monoclinic Mg₄Se₃Te (Cm, no. 8) by PET-MAD-S 1.6 (machine-learned potential) (remark: without LO-TO splitting) => top zone-centre optical mode 309 1/cm
MgCoO2 (P4/mmm) by DFT-LDA (remark: not the ground state; doubtful; without LO-TO splitting) => top zone-centre optical mode 523 1/cm
rhombohedral SnGeIn₂S₅ (R3m, no. 160) by rVV10 (remark: without LO-TO splitting) => top zone-centre optical mode 287 1/cm
tetragonal LaFe₂Ge₂ (I4/mmm, no. 139) by DFT (PBEsol) (remark: without LO-TO splitting) => top zone-centre optical mode 318 1/cm